We ran HSE06 on PbMgCr2O8 [No. 164] and found that its calculated smallest direct gap is 3.64 eV, its calculated E_g^SOC is 3.43 eV and its calculated minimum direct band gap with spin-orbit coupling is 3.46 eV.

When Tl2Ra2Cu2HgO8 [No. 107] is calculated with HSE06, the calculated smallest direct gap is 1.74 eV.

We ran HSE06 on C6H5IO [No. 19] and found that its calculated smallest direct gap is 4.61 eV, its calculated E_g^SOC is 4.43 eV and its calculated minimum direct band gap with spin-orbit coupling is 4.55 eV.

When NaMn2Mo2O10H3 [No. 12] is calculated with HSE06, the calculated smallest direct gap is 3.49 eV.

We ran r2SCAN+U on Ba2CaBi2CuF14 [No. 15] and found that its calculated smallest direct gap is 2.94 eV and its calculated E_g^SOC is 2.93 eV.

We ran HSE06 on ZnWN2 [No. 194] and found that its calculated smallest direct gap is 2.38 eV, its calculated E_g^SOC is 0.95 eV and its calculated minimum direct band gap with spin-orbit coupling is 2.35 eV.

When rubidium chromate [No. 62] is calculated with HSE06, the calculated smallest direct gap is 4.60 eV and the calculated E_g^SOC is 4.60 eV.

When barium chlorovanadate [No. 176] is calculated with r²SCAN, the calculated smallest direct gap is 4.41 eV.

We ran r²SCAN on Cu3B2P2O9(HPO4)(OH)2 [Cc] and found that its calculated smallest direct gap is 1.14 eV.

We ran HSE06 on lead hydroxyiodide [No. 62] and found that its calculated smallest direct gap is 3.77 eV, its calculated E_g^SOC is 3.07 eV and its calculated minimum direct band gap with spin-orbit coupling is 3.19 eV.

We ran HSE06 on BaIrF6 [R-3m] and found that its calculated smallest direct gap is 2.15 eV.

We ran HSE06 on C19H10O3 [P-1] and found that its calculated smallest direct gap is 2.58 eV and its calculated E_g^SOC is 2.55 eV.

We ran HSE06 on orthorhombic scandium molybdate and found that its calculated smallest direct gap is 5.24 eV and its calculated E_g^SOC is 5.15 eV.

We ran HSE06 on Li2MgPd3O8 [No. 166] and found that its calculated smallest direct gap is 2.91 eV and its calculated E_g^SOC is 2.92 eV.

When Gd3O4Cl [No. 63] is calculated with HSE06, the calculated smallest direct gap is 5.44 eV.

We ran r2SCAN+rVV10 on Cs2KAu3As2 [No. 166] and found that its calculated smallest direct gap is 1.70 eV and its calculated E_g^SOC is 1.38 eV.

When Rb2GaB5O10·4H2O [No. 20] is calculated with HSE06, the calculated smallest direct gap is 6.88 eV and the calculated E_g^SOC is 6.88 eV.

We ran HSE06 on GeO2N [Pm] and found that its calculated smallest direct gap is 5.47 eV and its calculated E_g^SOC is 5.47 eV.

When KZnAsCl6 [No. 149] is calculated with HSE06, the calculated smallest direct gap is 4.41 eV, the calculated E_g^SOC is 4.30 eV and the calculated minimum direct band gap with spin-orbit coupling is 4.30 eV.

When MnVSb2O8 [Cmmm] is calculated with HSE06, the calculated smallest direct gap is 2.38 eV and the calculated E_g^SOC is 2.34 eV.

We ran HSE06 on Pb2CeCrO6 [No. 14] and found that its calculated smallest direct gap is 1.31 eV and its calculated E_g^SOC is 1.16 eV.

We ran HSE06 on Na3Np2ZrS6 [No. 12] and found that its calculated smallest direct gap is 0.38 eV.

When CsRbAu4P2 [No. 119] is calculated with HSE06, the calculated smallest direct gap is 1.44 eV, the calculated E_g^SOC is 1.28 eV and the calculated minimum direct band gap with spin-orbit coupling is 1.28 eV.

When Tl2UPu2Se6 [C2/m] is calculated with HSE06, the calculated smallest direct gap is 1.90 eV.

When KZrF5·H2O [No. 14] is calculated with HSE06, the calculated smallest direct gap is 8.29 eV and the calculated E_g^SOC is 8.27 eV.

We ran r2SCAN+rVV10 on SrCa2SnBr8 [No. 10] and found that its calculated smallest direct gap is 3.48 eV and its calculated E_g^SOC is 3.35 eV.

When Cs2TeF6 [No. 186] is calculated with HSE06, the calculated smallest direct gap is 5.73 eV, the calculated E_g^SOC is 5.59 eV and the calculated minimum direct band gap with spin-orbit coupling is 5.61 eV.

When BaSr2O3 [No. 71] is calculated with HSE06, the calculated smallest direct gap is 3.96 eV and the calculated E_g^SOC is 3.90 eV.

We ran HSE06 on K2CdZn2Te4 [No. 12] and found that its calculated smallest direct gap is 1.64 eV, its calculated E_g^SOC is 1.64 eV and its calculated minimum direct band gap with spin-orbit coupling is 1.64 eV.

When Pu2ONBr [C2/m] is calculated with HSE06, the calculated smallest direct gap is 1.97 eV.

When monoclinic copper(II) fluoride is calculated with HSE06, the calculated smallest direct gap is 4.88 eV.

When Ag3ClF4 [No. 9] is calculated with HSE06, the calculated smallest direct gap is 0.87 eV.